| Formula | Space group | System | measured | Method | Remark | Result |
|---|---|---|---|---|---|---|
| lanthanum iron rhodium silicide (LaFeRhSi2) | F222 | - | - | GGA-PBEsol | - | DOS within ~0.4 eV of EF 0.586 states/eV per atom |
| barium niobium oxide (Ba2Nb2O7) | C2/m | [010] axis strained uniaxially by +1.5% | - | GGA-PBEsol | - | E_strain 0.301 meV/atom; uniaxial stress (+ tensile, − compressive) 0.330 GPa |
| MgHg7SSe7 | P3m1 | - | - | r²SCAN | doubtful: two programs disagree under PBEsol | volume 28.7 Å3/atom |
| Pt2Mo-type VNi2 | Immm | +1% uniaxial strain along [001] | - | PET-OMAD-S (machine-learned potential) | without LO-TO splitting | ω_max(Γ) 278 cm-1 |
| SrMn2NAs | Cmcm | in the CaMn2NAs lattice | - | HSE | doubtful: it relaxed to a cell whose proportions differ from the given one's by over 8% | largest atomic spin magnetic moment 3.745 μB |
| boron nitride (BN) | F-43m | under biaxial strain of +1.6% in the (110) plane | unstrained BN (cubic, F-43m): band gap 6.36 eV | r²SCAN | - | calculated Eg 4.82 eV |
| Si5C | P3m1 | under biaxial strain of +1.6% in the (0001) plane | - | r²SCAN | - | volume 17.2 Å3/atom |
| MgCu2SiS2TeSe | P1 | - | - | r²SCAN | - | CBM effective mass 0.24 m_e |
| Ti-Mo compound Ti3Mo4 | R3m | - | - | r²SCAN | - | ρ 7.909 g/cm³; mean distance to the closest neighbouring atom 2.627 Å; lattice parameter a 4.496 Å; lattice parameter c 18.97 Å; average first-shell bond length around the Ti site 2.885 Å |
| Zr-Au-Zn compound ZrAuZn4 | P6/mmm | +1.6% (11-20) biaxial strain, out-of-plane dimension fixed | - | mBEEF | - | DOS within ~0.2 eV of EF 0.397 states/eV per atom |
| AuPS2 | Cm | - | - | OFR2 | doubtful | CBM effective mass 0.38 m_e |
| potassium sodium iridium hydride (K2NaIrH6) | Fm-3m | - | - | r²SCAN | - | static dielectric constant κ 7.9 |